Computed values

NaLiAg$_2$Cl$_4$ (#25) / WC (remark: doubtful: it includes the strain energy of another functional's geometry) / energy of mixing ΔE$_{mix}$ (reference states: NaAgCl$_2$ and LiAgCl$_2$, both in space group Pmmn): 10.26 meV atom⁻¹